Calculated properties

Crystal	Symmetry	System	Theory	Remark	Result
the aqueous cleavage of the B-O bond of B(OH)2-OPO(OH)2 (a cluster model of borophosphosilicate glass) by HF	-	3 further explicit waters, etchant at 1 mol/L, associative path	r2SCAN-D4/SMD//B3LYP-D4	this method missed its lab check; the change with temperature is unreliable	base-10 logarithm of the per-bond Eyring rate in s⁻¹ at 80 °C and an etchant concentration of 1 mol L⁻¹ 9.0
pseudomorphic Ni overlayer on Al(111)	-	-	rev-vdW-DF2	the same calculation in r2SCAN+rVV10 missed its lab check on wetting; the program warned about an electronic state	adsorption energy per atom of the first monolayer, free-atom reference (positive = exothermic) 4.76 eV
elementary step Al(CH3CH(CH2)CH3)2* + TiF4* → Al(CH3CH(CH2)CH3)2F* + TiF3* over Al3Ti(110) with Al termination	-	-	harmonic transition-state theory on RPBE//rev-vdW-DF2	the barrier may be too low, as DFT didn't follow the whole path	200 °C forward rate constant per site at unit coverages, log10(k/s⁻¹) -0.1; 300 °C forward rate constant per site at unit coverages, log10(k/s⁻¹) 2.3; 400 °C forward rate constant per site at unit coverages, log10(k/s⁻¹) 3.9; log10 of the backward rate constant in site⁻¹ s⁻¹ at 300 °C and unit coverages 7.6
a-InGaZnO4	-	O atom (bonded to 2 Ga and 1 Zn; 2.63 Å from the defect) at an O vacancy holding one H (charge +1; as H on metal; the missing O was bonded to 1 In, 2 Ga and 1 Zn; nearest metals Ga at 1.8 Å, Zn at 2.1 Å, In at 2.3 Å, Ga at 2.3 Å and Ga at 3.4 Å)	HSE06 on r2SCAN geometries	such values missed their lab check; a learned potential made the glass	¹⁷O QCC (C_Q) 6.06 MHz
gas-phase EI fragmentation pathway TaFCl2 + e⁻ → TaFCl + Cl⁺ + 2e⁻	-	-	PBE0-D3(BJ)//ωB97X-D3(BJ)	not checked against measurements; a ground state's spin is unsure	thermochemical onset at 0 K 17.77 eV
amorphous Ta2O5 with 4.7 OH/nm²	-	inhibitor layer of trimethoxy(propyl)silane (bound by Si(nPr)(OMe)3 + H* → SiC5H13O2* + CH4O), 0.8 molecules per nm² in a 1.27 nm² surface cell	r2SCAN+rVV10	one patch of a glass that a learned potential made; the slab has a lower form	mean Si–O bond distance between adsorbate and surface 1.60 Å; mean fragment charge (Bader) for the largest adsorbed piece of a molecule 0.88 e; inhibitor-induced change in the dipole moment of the cell, relative to the uninhibited surface, positive if its positive end points away from the surface 0.14 e Å
Ga-site Sn with added H close to the a-SiO2/a-InGaZnO4 interface	-	0.2 angstroms inside the InGaZnO4 (amorphous) from interface 1	HSE	one site in one model; one charge is only metastable; the glass itself may hold the carrier; this method missed its lab check	(+2/0) charge transition level above the VBM of amorphous InGaZnO4 3.24 eV
vacuum-separated HfO2 (100) slab containing 6 cation planes and constructed from the antipolar orthorhombic structure (space group Pbca)	-	(a, b, c) = (10.0, 5.2, 5.0) Å for indexing, 2:1 Cl-for-O exchange on both faces, 1 O replaced per face per 26 Å² cell	r2SCAN+rVV10	not checked against measurements	ECoN in cation layer 1 from the surface (mean of both sides) 6.2; ECoN in cation layer 2 from the surface (mean of both sides) 6.8; ECoN in cation layer 3 from the surface (mean of both sides) 6.9
gas-phase dissociative ionization e⁻ + AlMe2(PH3) → AlMe2 + PH3⁺ + 2 e⁻	-	-	PBE0-D3(BJ)//ωB97X-D3(BJ)	not checked against measurements	thermochemical onset at 0 K 10.22 eV
PF3/Pt(111)	-	A = 1.29 nm²	r2SCAN+rVV10//rev-vdW-DF2	a forced packing, past saturation	average adsorption energy per adsorbate at a coverage of 6.2 nm⁻² (negative if bound) -1.77 eV; average adsorption energy per adsorbate at a coverage of 7.0 nm⁻² (negative if bound) -1.50 eV
the gas-phase dissociative electron attachment e⁻ + GeOI2 → GeI2 + O⁻	-	-	B2GP-PLYP-D3(BJ)//ωB97X-D3(BJ)	not checked against measurements	thermochemical onset at 0 K 2.22 eV
RhAl	Pm-3m	Sc on Rh's site at the antiphase boundary on (110), with a shift of 1/2[1-11], after sliding sideways from the ideal structure	r²SCAN	-	Q_Bader(Sc), site nearest the fault plane 1.45 e; nearest-neighbour distance of Sc at the site closest to the fault plane 2.721 Å; Q_Bader(Sc), far from the fault 1.36 e; dNN(Sc) far from the fault 2.71 Å; V_rel (far from the fault) 9.7 Å3
amorphous Al2O3 with 7.2 OH/nm²	-	reaction MoCl5 → MoCl4* + Cl* at a full inhibitor layer of 1,3-diisopropylimidazol-2-ylidene (bound by IiPr → IiPr*; 0.9 per nm²), cell footprint 1.11 nm², gas pressure set to 10 Pa	transition-state theory on optB88-vdW//r2SCAN+rVV10	not checked against measurements; a product has no bond to the surface, and might desorb; a surface atom is drawn up, over an unknown barrier; from a constrained structure, not a true saddle; one patch of a glass that a learned potential made; the product can fall back, so it assumes a further step that takes 1 s; the slab has a lower form; with estimated vibrations	log₁₀ of the net reaction rate per surface site (s⁻¹) at 250 °C, side reactions ignored 1.0; log₁₀ of the net reaction rate per surface site (s⁻¹) at 400 °C, side reactions ignored 1.5; log₁₀ of the net reaction rate per surface site (s⁻¹) at 550 °C, side reactions ignored -0.8
cubic Cu (copper)	Fm-3m	decohesion at a (110) layer of interstitial hydrogen atoms, 2.77 H atoms/nm² (1 per 4 primitive surface cells), charge-neutral supercell, cleaved between atomic layers 1.26 Å apart	RPBE on rescaled r2SCAN geometries	not checked against measurements	change in rigid work of separation per H atom relative to the pure crystal -0.41 eV; critical stress σc for rigid cleavage, estimated at the r²SCAN peak-stress opening 16.8 GPa; relative change in maximum cleavage stress with respect to the pristine crystal, estimated at the separation where the r²SCAN traction peaks -3.9 %
gaseous GeMe3(OSiMe3)	-	-	PBE0-D3(BJ)	-	Ge-C bond length (central atom to ligand) 1.943 Å; Ge-O bond length (central atom to ligand) 1.781 Å; central Ge atomic charge from intrinsic atomic orbitals 1.22 e; net Bader charge on the Ge center 1.85 e
Cl adsorbed on clean GaAs(110), coverage 11.8 nm⁻²	-	reaction Cl(g) → Cl(surface), cell area 1.35 nm²	r2SCAN+rVV10	this method missed its lab check on metals; a rebuilt layer, which a real surface needn't reach	average reaction energy from zero to this coverage -2.95 eV